Calculated properties

| compound | case | theory | remark | magnitude of the difference between its faces' vacuum levels [eV] |
|---|---|---|---|---|
| Pca2_1 HfO2 (010) slab in vacuum (6 cation layers) | top and bottom surfaces each with 1 adsorbed HF per 26 Å² cell, polar direction c | LDA on r2SCAN+rVV10 geometries | not checked against measurements; sensitive to the arrangement of H | 0.00 |